| Formula | Case | Method | Remark | Result |
|---|---|---|---|---|
| hydroxylated (0001) surface of wurtzite ZnO with 5.6 bridging OH groups per nm² | Si atom (in C6H16NSi; bonded to 2 H and N, and to O of the surface) of reacted SiH3(NiPr2) (split into C6H16NSi (on O) and H (on Zn)), areal coverage of 0.92 per square nanometer | HSE06 ΔSCF on r2SCAN+rVV10 geometries | its lab check passed, but had no case like this; the slab has an unscreened polarization field; the slab's own field lowers the top's lines by roughly 0.2 eV against the substrate's; other products may be lower | core-level Si 2p3/2 binding energy (from the vacuum level of the adsorbate-free surface, calibrated to one measured line) 104.38 eV |
| hydroxylated m-HfO2(001) slab with 7.6 bridge-bonded OH per nm² of surface | Si atom (in Cl5Si2; bonded to 2 Cl and Si, and to 3 O of the surface) of the adsorbed product of the step O-H* + Si2Cl6 → O-Si(SiCl3)Cl2* + HCl (SiCl3 = trichlorosilyl), areal coverage of 0.95 per square nanometer | PBEsol ΔSCF on r2SCAN+rVV10 geometries | its lab check passed, but had no case like this; the product may have lower forms | core-level Si 2p3/2 binding energy (from the vacuum level of the adsorbate-free surface, calibrated to one measured line) 107.02 eV |
| chlorine-passivated Si(100)-2×1 surface with a single Cl on every dimer atom | surface Si atom (bonded to Cl and 2 Si, and to B of the adsorbate; 1.9 Å below the adsorbate-free surface's top heavy atom) beside reacted BH3 (inserted into a surface Si-Si bond), areal coverage of 0.85 per square nanometer | r2SCAN ΔSCF on r2SCAN+rVV10 geometries | its lab check passed, but had no case like this; other products may be lower | core-level Si 2p3/2 binding energy (from the vacuum level of the adsorbate-free surface, calibrated to one measured line) 105.49 eV; core-level Si 2p3/2 binding-energy shift (relative to the substrate's own line) 0.57 eV; initial-state part of the Si 2p3/2 shift (relative to the substrate's own line) 0.17 eV; final-state (screening) part of the Si 2p3/2 shift (relative to the substrate's own line) 0.40 eV |
| amorphous InGaZnO4 surface at a coverage of 6.9 OH per nm² | Si atom (bonded to 2 H and 2 N, and to O of the surface) of intact adsorbed SiH2(NEt2)2, areal coverage of 0.43 per square nanometer | HSE06 ΔSCF on r2SCAN+rVV10 geometries | its lab check passed, but had no case like this; one small patch, and a learned potential made the glass; the surface is metastable, as it has a lower form; at best metastable, as a reacted form is lower; a bond of the surface opens | core-level Si 2p3/2 binding energy (from the vacuum level of the adsorbate-free surface, calibrated to one measured line) 105.38 eV |
| bare (001) surface of C54-TiSi2 | surface Si atom (bonded to 3 Si and 4 Ti, and to C of the adsorbate; level with the adsorbate-free surface's top heavy atom) beside intact adsorbed HCHO, areal coverage of 0.64 per square nanometer | RPBE ΔSCF on r2SCAN+rVV10 geometries | its lab check passed, but had no case like this; the thin slab distorts; the surface is metastable, as it has a lower form | core-level Si 2p3/2 binding energy (from the Fermi level, calibrated to one measured line) 99.37 eV; core-level Si 2p3/2 binding-energy shift (relative to the substrate's own line) 0.29 eV |
| uncovered (111) face of platinum | Si atom (in C2H6Si; bonded to 2 C, and to 2 Pt of the surface) of the adsorbed product of the step SiMe3* → SiMe2* + Me* (earlier: SiMe3(NMe2) dissociates at its bond to NMe2), areal coverage of 0.94 per square nanometer | r2SCAN ΔSCF on r2SCAN+rVV10 geometries | its lab check passed, but had no case like this; the program warned about the relaxation's electronic state; the product may have lower forms | core-level Si 2p3/2 binding energy (from the Fermi level, calibrated to one measured line) 99.45 eV |
| bare (0001) β-Si3N4 | surface Si atom (bonded to 3 N, and to O of the adsorbate; 0.2 Å below the adsorbate-free surface's top heavy atom; one of 2 alike) beside reacted H2O2 (split into 2 × OH (on Si)), areal coverage of 0.67 per square nanometer | PBEsol ΔSCF on r2SCAN+rVV10 geometries | its lab check passed, but had no case like this; the surface is metastable, as it has a lower form; other products may be lower | core-level Si 2p3/2 binding energy (from the vacuum level of the adsorbate-free surface, calibrated to one measured line) 106.22 eV; core-level Si 2p3/2 binding-energy shift (relative to the substrate's own line) -0.51 eV |
| uncovered (111) face of rhodium | Si atom (bonded to C and 3 Cl) of intact adsorbed SiMeCl3, areal coverage of 1.01 per square nanometer | r2SCAN ΔSCF on r2SCAN+rVV10 geometries | its lab check passed, but had no case like this; at best metastable, as a reacted form is lower | core-level Si 2p3/2 binding energy (from the Fermi level, calibrated to one measured line) 102.89 eV |
| Si0.5Ge0.5(100) slab with one Si-bound OH and one Ge-bound H per dimer, alternating between the two sides of the row | surface Si atom (bonded to 2 Si and Ge, and to O of the adsorbate; 2.8 Å below the adsorbate-free surface's top heavy atom) beside adsorbed atomic O, areal coverage of 0.82 per square nanometer | r2SCAN ΔSCF on r2SCAN+rVV10 geometries | one random arrangement of the alloy; a bond of the surface opens | core-level Si 2p3/2 binding energy (from the vacuum level of the adsorbate-free surface, calibrated to one measured line) 104.49 eV; core-level Si 2p3/2 binding-energy shift (relative to the substrate's own line) 0.85 eV; initial-state part of the Si 2p3/2 shift (relative to the substrate's own line) 0.48 eV; final-state (screening) part of the Si 2p3/2 shift (relative to the substrate's own line) 0.37 eV |
| bare non-crystalline Al2O3 | Si atom (in C4H12NSi; bonded to N and 2 C, and to O of the surface) of reacted SiMe3(NMe2) (split into C4H12NSi (on Al and O) and CH3 (on Al)), areal coverage of 0.90 per square nanometer | PBEsol ΔSCF on r2SCAN+rVV10 geometries | its lab check passed, but had no case like this; one small patch, and a learned potential made the glass; other products may be lower | core-level Si 2p3/2 binding energy (from the vacuum level of the adsorbate-free surface, calibrated to one measured line) 107.28 eV |
| α-cristobalite SiO2 (101) with silanol number α_OH = 4.9 nm⁻² (single silanols) | Si atom (in a molecule with no bond to the surface; bonded to 2 O and 2 C) of intact adsorbed SiMe2(OMe)2, areal coverage of 0.61 per square nanometer | PBEsol ΔSCF on r2SCAN+rVV10 geometries | its lab check passed, but had no case like this | core-level Si 2p3/2 binding energy (from the vacuum level of the adsorbate-free surface, calibrated to one measured line) 107.29 eV; core-level Si 2p3/2 binding-energy shift (relative to the substrate's own line) -1.11 eV |
| amorphous Ta2O5 surface at a coverage of 4.7 OH per nm² | Si atom (in C5H16NSi, which has no bond to the surface; bonded to 3 C and N) of reacted SiMe3(NMe2) (turned into C5H16NSi (with H from the slab, with no bond to the surface)), areal coverage of 0.79 per square nanometer | r2SCAN ΔSCF on r2SCAN+rVV10 geometries | its lab check passed, but had no case like this; one small patch, and a learned potential made the glass; the surface is metastable, as it has a lower form; other products may be lower | core-level Si 2p3/2 binding energy (from the vacuum level of the adsorbate-free surface, calibrated to one measured line) 106.48 eV |
| uncovered (0001) face of ruthenium | Si atom (bonded to C and 3 Cl) of intact adsorbed SiMeCl3, areal coverage of 0.99 per square nanometer | r2SCAN ΔSCF on r2SCAN+rVV10 geometries | its lab check passed, but had no case like this; at best metastable, as a reacted form is lower | core-level Si 2p3/2 binding energy (from the Fermi level, calibrated to one measured line) 102.90 eV |
| O(2×1)/Mo(110) with threefold-hollow adsorption at θ_O = 0.5 | Si atom (bonded to 3 H and N) of intact adsorbed SiH3(NMe2), areal coverage of 0.89 per square nanometer | RPBE ΔSCF on r2SCAN+rVV10 geometries | its lab check passed, but had no case like this; at best metastable, as a reacted form is lower | core-level Si 2p3/2 binding energy (from the Fermi level, calibrated to one measured line) 100.74 eV |
| pristine (010) facet of Pnma NiSi (smallest lattice constant b) | surface Si atom (bonded to 4 Ni and Si, and to Hf and I of the adsorbate; 0.1 Å below the adsorbate-free surface's top heavy atom) beside intact adsorbed HfI4, areal coverage of 0.89 per square nanometer | PBEsol ΔSCF on r2SCAN+rVV10 geometries | its lab check passed, but had no case like this; the thin slab distorts; the surface is metastable, as it has a lower form; partly dissociated, with a bond stretched by over 18%; at best metastable, as a reacted form is lower | core-level Si 2p3/2 binding energy (from the Fermi level, calibrated to one measured line) 99.53 eV; core-level Si 2p3/2 binding-energy shift (relative to the substrate's own line) -0.23 eV |
| uncovered (111) face of palladium | Si atom (in SiH; bonded to H, and to 3 Pd of the surface; one of 2 alike) of reacted Si2H6 (split into 2 × SiH (on Pd) and 4 × H (on Pd)), areal coverage of 0.95 per square nanometer | PBEsol ΔSCF on r2SCAN+rVV10 geometries | its lab check passed, but had no case like this; other products may be lower | core-level Si 2p3/2 binding energy (from the Fermi level, calibrated to one measured line) 99.68 eV |
| CoSi2(111) without adsorbates, its outer trilayer consisting of one Co plane between two Si planes | surface Si atom (bonded to 3 Co and 3 Si, and to Cl of the adsorbate; 0.1 Å below the adsorbate-free surface's top heavy atom) beside reacted GaCl3 (split into Cl2Ga (on Co and Si) and Cl (on Co and Si)), areal coverage of 0.91 per square nanometer | PBEsol ΔSCF on r2SCAN+rVV10 geometries | its lab check passed, but had no case like this; other products may be lower | core-level Si 2p3/2 binding energy (from the Fermi level, calibrated to one measured line) 99.65 eV; core-level Si 2p3/2 binding-energy shift (relative to the substrate's own line) 0.08 eV |
| clean (10-10) surface of AlN | Si atom (in H7NSi3; bonded to 3 H and N) of reacted trisilylamine (split into H7NSi3 (on N) and 2 × H (on Al)), areal coverage of 1.08 per square nanometer | r2SCAN ΔSCF on r2SCAN+rVV10 geometries | its lab check passed, but had no case like this; other products may be lower | core-level Si 2p3/2 binding energy (from the vacuum level of the adsorbate-free surface, calibrated to one measured line) 106.29 eV |
| TiN(111) with NH adsorbed at 100% of the lattice positions that the next N atoms would occupy | Si atom (in SiH3; bonded to 3 H, and to N of the surface) of the adsorbed product of the step N-H* + SiH3(NiPr2) → N-SiH3* + HNiPr2, areal coverage of 1.08 per square nanometer | r2SCAN ΔSCF on r2SCAN+rVV10 geometries | its lab check passed, but had no case like this; an idealized termination; the product may have lower forms; the hole is probably overscreened in this small cell | core-level Si 2p3/2 binding energy (from the Fermi level, calibrated to one measured line) 101.07 eV |
| bare monoclinic ZrO2(-111) | Si atom (bonded to 2 H and 2 N, and to O of the surface) of intact adsorbed SiH2(NEt2)2, coverage 0.75 per nm² | r2SCAN ΔSCF on r2SCAN+rVV10 geometries | its lab check passed, but had no case like this | core-level Si 2p3/2 binding energy (from the vacuum level of the adsorbate-free surface, calibrated to one measured line) 106.03 eV |
| bare W(110) | Si atom (bonded to C and 3 Cl) of intact adsorbed Si(nPr)Cl3, coverage 0.88 per nm² | r2SCAN ΔSCF on r2SCAN+rVV10 geometries | its lab check passed, but had no case like this; at best metastable, as a reacted form is lower | core-level Si 2p3/2 binding energy (from the Fermi level, calibrated to one measured line) 102.82 eV |
| hydroxyl-covered anatase TiO2(001) with a terminal OH density of 4.7 × 10¹⁴ cm⁻² | Si atom (bonded to 2 H and 2 Cl, and to O of the surface) of intact adsorbed SiH2Cl2, areal coverage of 0.78 per square nanometer | PBEsol ΔSCF on r2SCAN+rVV10 geometries | its lab check passed, but had no case like this; the real surface's full reconstruction is left out; partly dissociated, with a bond stretched by over 18% | core-level Si 2p3/2 binding energy (from the vacuum level of the adsorbate-free surface, calibrated to one measured line) 107.42 eV |
| clean (110) surface of GaAs | Si atom (in Cl3Si; bonded to 3 Cl, and to Ga of the surface) of the adsorbed product of the step Si2Cl6 → SiCl3* + SiCl3* (SiCl3 = trichlorosilyl), areal coverage of 0.74 per square nanometer | HSE06 ΔSCF on r2SCAN+rVV10 geometries | its lab check passed, but had no case like this; the product may have lower forms | core-level Si 2p3/2 binding energy (from the vacuum level of the adsorbate-free surface, calibrated to one measured line) 106.99 eV |
| bare Ta(110) | Si atom (in C3H9Si; bonded to 3 C, and to 3 Ta of the surface) of the adsorbed product of the step SiHMe3 → SiMe3* + H*, coverage 0.81 per nm² | PBEsol ΔSCF on r2SCAN+rVV10 geometries | its lab check passed, but had no case like this; the product may have lower forms | core-level Si 2p3/2 binding energy (from the Fermi level, calibrated to one measured line) 99.88 eV |
| Ir(111) surface with a 1/4 ML (2×2) oxygen overlayer in fcc hollow sites | Si atom (bonded to C and 3 Cl) of intact adsorbed SiMeCl3, areal coverage of 0.98 per square nanometer | r2SCAN ΔSCF on r2SCAN+rVV10 geometries | its lab check passed, but had no case like this; at best metastable, as a reacted form is lower | core-level Si 2p3/2 binding energy (from the Fermi level, calibrated to one measured line) 102.53 eV |
| uncovered (0001) face of cobalt | Si atom (bonded to H and 3 N) of intact adsorbed SiH(NMe2)3, areal coverage of 1.19 per square nanometer | PBEsol ΔSCF on r2SCAN+rVV10 geometries | its lab check passed, but had no case like this; at best metastable, as a reacted form is lower | core-level Si 2p3/2 binding energy (from the Fermi level, calibrated to one measured line) 101.07 eV |
| uncovered (111) face of copper | Si atom (bonded to 2 H and 2 N, and to 2 Cu of the surface) of intact adsorbed SiH2(NEt2)2, areal coverage of 0.67 per square nanometer | PBEsol ΔSCF on r2SCAN+rVV10 geometries | its lab check passed, but had no case like this | core-level Si 2p3/2 binding energy (from the Fermi level, calibrated to one measured line) 100.70 eV |